GeSi2N4 in Pm, -2.4% biaxial strain in the (100) plane, other dimensions held; HSE06@PBE; computed band gap 5.4 eV
LuBi$_2$O$_4$Cl in P4/mmm; HSE06@PBE; computed band gap 2.5 eV
AlGaN$_2$ in R$\bar{3}$m; DFT-PBE; computed band gap 2.1 eV
Na$_2$Te in P6$_3$/mmc; DFT-PBEsol; computed band gap 0.9 eV